Calculated properties

| crystal | space group | case | method | remark | result |
|---|---|---|---|---|---|
| TaNbS₅ | I4mm | - | r2SCAN | - | computed band gap 0.00 eV |
| cobalt(II) tantalate (CoTa₂O₆) | P4₂/mnm | FM ordering | r2SCAN | - | maximum spin magnetic moment on a single atom 2.688 μ_B |
| HfSSe | P3m1 | +1% biaxial strain parallel to (0001) | PBE+D3(BJ) | - | average volume per atom 23.2 Å³/atom |
| Mg₂Hg₂Se₃Te | Cm | - | revPBE | doubtful | hole effective mass (harmonic mean over directions) 0.236 m_0 |
| TaMnCoAl | F-43m | - | PBE | - | unit-cell edge length a 5.940 Å; mass per unit volume 10.20 g/cm^3; average nearest-neighbour interatomic distance 2.572 Å |
| La₅Pb₃ | P6₃/mcm | at the lattice parameters of La₅Sn₃ | PBE | - | average nearest-neighbour interatomic distance 3.312 Å; mean distance between the lead site and the 11 closest atoms 3.581 Å |
| ZrMoSiGe | P4/mmm | - | PBEsol | - | mass per unit volume 7.476 g/cm^3; average nearest-neighbour interatomic distance 2.669 Å; unit-cell edge length a 4.445 Å; unit-cell edge length c 6.473 Å; mean distance between the molybdenum site and the 12 closest atoms 2.788 Å |
| Ag₂In₃ | C2/m | under an applied pressure of 1 GPa | PET-OMat-S (machine-learned potential) | - | average volume per atom 21.9 Å³/atom |